Computed values

| compound | case | functional | remark | impurity segregation energy with respect to the substitutional position in bulk Cu (negative = attractive) [eV] |
|---|---|---|---|---|
| S at the Σ17 (410)[001] symmetric tilt grain boundary in fcc Cu | substituting on the most open Cu site, one solute atom per 0.79 nm² | r2SCAN | this method missed its lab check | -0.51 |